Calculated properties

With optPBE-vdW, we obtain for ordered Cd₀.₇₅Zn₀.₂₅Pt [I4/mmm] an atomic volume of 17.1 Å³ per atom.

With SevenNet-l3i5 (machine-learned potential), we obtain for LiBaP [P4/nmm] an atomic volume of 24.9 Å³ per atom.

Calculations on Sr₄GeS₅ [I4] with r²SCAN+rVV10 yield an atomic volume of 26.2 Å³ per atom.

With BEEF-vdW, we obtain for TiMoCN [P-6] an atomic volume of 11.0 Å³ per atom.

Calculations on ordered Mg₀.₂Cd₀.₈S₀.₂Se₀.₈ [Imm2] with WC yield an atomic volume of 27.3 Å³ per atom.

With r2SCAN meta-GGA, we obtain for Si3GeO8 [P2] an atomic volume of 8.0 Å³ per atom.

With MS2, we obtain for Sr₂SeH₂ [I4/mmm] an atomic volume of 20.3 Å³ per atom.

With r²SCAN+rVV10, we obtain for IrGe₂ [Pnnm] an atomic volume of 17.0 Å³ per atom.